| Crystal | Symmetry | Functional | Result |
|---|---|---|---|
| tetragonal K2TlPaF8 (potassium thallium protactinium fluoride) | I-4m2, #119 | r2SCAN | average QTAIM charge of K 0.91 e; average QTAIM charge of Tl 0.91 e; average QTAIM charge of Pa 3.28 e; average QTAIM charge of F -0.75 e |
| orthorhombic DyNiGe2 (dysprosium nickel germanide) | Immm, #71 | r2SCAN | average QTAIM charge of Dy 1.58 e; average QTAIM charge of Ni -0.55 e; average QTAIM charge of Ge -0.51 e |